Calculated properties

r2SCAN on PBEsol geometries predicts that randomly placed interstitial O atoms in ZrSi2 (space group Cmcm) (5.9 per 100 lattice sites) has an approximate percentage of the projected density of states at EF on Zr atoms of 67 %, an approximate percentage of the projected density of states at EF on Si atoms of 30 % and an approximate percentage of the projected density of states at EF on O atoms of 3 %.